First-principles data

Q: What does HSE06 give for KNb₃O₈ (potassium triniobate) (space group Cmcm, No. 63)?
A: The highest phonon frequency as q → 0 including the nonanalytic term is 1028 1/cm.

When SrS (Fm-3m) is measured, the zone-centre LO phonon is 284 cm⁻¹ (NaCl type).
Task: estimate the r2SCAN+D3 result for rock-salt SrS (space group Fm-3m).
Answer: highest phonon frequency as q → 0 including the nonanalytic term 294 1/cm and ωLO(q → 0) 294 1/cm

Q: What does r2SCAN+D3 give for scheelite-type calcium wolframate?
A: The highest phonon frequency as q → 0 including the nonanalytic term is 928 1/cm.

Task: estimate the PBE+U result for Bi2Mo2O9 (space group P21/c).
Answer: highest phonon frequency as q → 0 including the nonanalytic term 901 1/cm

Task: estimate the r2SCAN0 result for ErPO₄ (erbium(III) phosphate) (space group I4₁/amd, No. 141).
Answer: highest phonon frequency as q → 0 including the nonanalytic term 1236 1/cm

When RbF (Fm-3m) is measured, the zone-centre LO phonon is 286 cm⁻¹ (NaCl structure, 80 K, inelastic neutron scattering).
Q: What does r2SCAN+rVV10 give for rock-salt rubidium fluoride?
A: The highest phonon frequency as q → 0 including the nonanalytic term is 281 1/cm and the ωLO(q → 0) is 281 1/cm.

Q: What does r2SCAN give for rutile SnO2 (space group P42/mnm)?
A: The highest phonon frequency as q → 0 including the nonanalytic term is 763 1/cm.

Q: What does PBEsol give for ZnAl2O4 spinel (space group Fd-3m)?
A: The highest phonon frequency as q → 0 including the nonanalytic term is 804 1/cm.

Q: What does PBE0 give for TbPO4 (space group I41/amd)?
A: The highest phonon frequency as q → 0 including the nonanalytic term is 1200 1/cm.

Task: estimate the HSE06+D3 result for zircon-type yttrium(III) phosphate.
Answer: highest phonon frequency as q → 0 including the nonanalytic term 1218 1/cm

Q: What does PBE0 give for Cs₂HfF₆ (caesium hexafluorohafnate) (space group P3̄m1, No. 164)?
A: The highest phonon frequency as q → 0 including the nonanalytic term is 580 1/cm.

In the lab, BaF2 (Fm-3m) shows a zone-centre LO phonon of 338 cm⁻¹.
Task: estimate the HSEsol result for cubic BaF2 (space group Fm-3m).
Answer: highest phonon frequency as q → 0 including the nonanalytic term 347 1/cm and ωLO(q → 0) 347 1/cm

Measurements on AlP (F-43m) find a zone-centre LO phonon of 62.1 meV (zincblende).
Q: What does r2SCANh give for zinc-blende AlP (space group F-43m)?
A: The highest phonon frequency as q → 0 including the nonanalytic term is 506 1/cm and the ωLO(q → 0) is 506 1/cm.

Experimentally, BP (F-43m) has a zone-centre LO phonon of 828.9 cm⁻¹ (zincblende, 298 K, Raman scattering).
Q: What does B3LYP give for c-boron monophosphide?
A: The highest phonon frequency as q → 0 including the nonanalytic term is 822 1/cm and the ωLO(q → 0) is 822 1/cm.

Task: estimate the r2SCAN+D4 result for 1T-ZrSe2 (space group P-3m1).
Answer: highest phonon frequency as q → 0 including the nonanalytic term 263 1/cm

Q: What does PBEsol, harmonic, on the crystal relaxed again in that give for RbClO₃ (rubidium chlorate) (space group R3m, No. 160)?
A: The highest phonon frequency as q → 0 including the nonanalytic term is 1003 1/cm.